Calculated properties

## orthorhombic Y$_5$Rh$_2$In$_4$ [No. 55]
DFT-r2SCAN results
single-crystal elastic constant C11: 119 GPa
single-crystal elastic constant C12: 43.8 GPa
single-crystal elastic constant C13: 56.6 GPa
single-crystal elastic constant C22: 133 GPa
single-crystal elastic constant C23: 51.9 GPa
single-crystal elastic constant C33: 109 GPa

## monoclinic InMoO$_4$ [No. 14]
r2SCAN+U results
single-crystal elastic constant C11: 242 GPa
single-crystal elastic constant C12: 136 GPa
single-crystal elastic constant C13: 118 GPa
single-crystal elastic constant C22: 288 GPa
single-crystal elastic constant C23: 119 GPa
single-crystal elastic constant C33: 271 GPa

## monoclinic Mg$_8$NiGa$_2$ [No. 12]
DFT-r2SCAN results
single-crystal elastic constant C46: -3.0 GPa

## monoclinic Rh$_2$PtGe$_4$ [No. 12]
DFT-r2SCAN results
single-crystal elastic constant C11: 317 GPa
single-crystal elastic constant C12: 109 GPa
single-crystal elastic constant C13: 102 GPa
single-crystal elastic constant C22: 144 GPa
single-crystal elastic constant C23: 118 GPa
single-crystal elastic constant C33: 234 GPa

## Ti5Zn [Cmmm]
DFT-r2SCAN results
single-crystal elastic constant C44: 80.3 GPa
single-crystal elastic constant C55: 96.4 GPa
single-crystal elastic constant C66: 86.4 GPa

## monoclinic C$_{10}$H$_8$CdN$_2$O$_2$S$_2$ [No. 14]
r2SCAN+rVV10 results
single-crystal elastic constant C46: -0.5 GPa

## C30H34O2 [P-1]
r2SCAN+rVV10 results
single-crystal elastic constant C45: 0.2 GPa
single-crystal elastic constant C46: -0.8 GPa
single-crystal elastic constant C56: -2.2 GPa

## rhombohedral NdGa$_3$(BO$_3$)$_4$ [No. 155]
DFT-r2SCAN results
single-crystal elastic constant C11: 351 GPa
single-crystal elastic constant C12: 216 GPa
single-crystal elastic constant C13: 112 GPa
single-crystal elastic constant C33: 233 GPa
single-crystal elastic constant C44: 56.5 GPa
single-crystal elastic constant C14: 18.5 GPa

## monoclinic Ca$_2$Ru$_2$Ga$_2$C [No. 12]
DFT-r2SCAN results
single-crystal elastic constant C46: 4.4 GPa

## triclinic C$_4$H$_{11}$AuBIN$_2$ [No. 2]
r2SCAN+rVV10 results
single-crystal elastic constant C44: 7.8 GPa
single-crystal elastic constant C55: 6.5 GPa
single-crystal elastic constant C66: 6.0 GPa
single-crystal elastic constant C14: -0.6 GPa
single-crystal elastic constant C15: -1.3 GPa
single-crystal elastic constant C16: -1.4 GPa

## FeNi12Ga3 [P4/mmm]
DFT-r2SCAN results
single-crystal elastic constant C11: 283 GPa
single-crystal elastic constant C12: 164 GPa
single-crystal elastic constant C13: 167 GPa
single-crystal elastic constant C33: 281 GPa
single-crystal elastic constant C44: 138 GPa
single-crystal elastic constant C66: 137 GPa

## monoclinic Li$_4$(O$_2$)$_9$ [No. 14]
DFT-r2SCAN results
single-crystal elastic constant C44: 6.2 GPa
single-crystal elastic constant C55: 6.4 GPa
single-crystal elastic constant C66: 1.6 GPa
single-crystal elastic constant C15: -0.8 GPa
single-crystal elastic constant C25: -0.7 GPa
single-crystal elastic constant C35: -0.4 GPa